Computed values

Compound	Case	Theory	Remark	Zinc-67 quadrupolar coupling C_Q [MHz]	Electric field gradient asymmetry parameter
amorphous InGaZnO4 (cooled at 270 K/ps)	Zn atom (bonded to 4 O; 3.74 Å from the defect) at interstitial H (charge -1; as H on metal; nearest metals In at 1.9 Å, In at 1.9 Å, Zn at 2.9 Å, Ga at 3.1 Å and Zn at 3.7 Å)	DFT-r2SCAN	such values missed their lab check; a learned potential made the glass; usually not the lowest form at this charge	-32.7	0.50